{"compound": "orthorhombic Na2CuP", "space_group": "Cmcm", "method": "QSGW with the vertex", "Eg^dir (QSGW + vertex) [eV]": 1.90}